Simulation summary

Formula, Symmetry, System, Theory, Result
wurtzite AlN, -, N self-interstitial, r²SCAN, metastable trap level E_t − E_v (2−/3−) 3.72 eV
HoZn3, "Pnma, orthorhombic", "(100) slab, top layer Zn, then Zn and, on the other side, top layer Zn, then HoZn", r²SCAN, mean surface energy γ 1.37 J m-2; mean direction-averaged surface stress (tensile positive) 0.6 N/m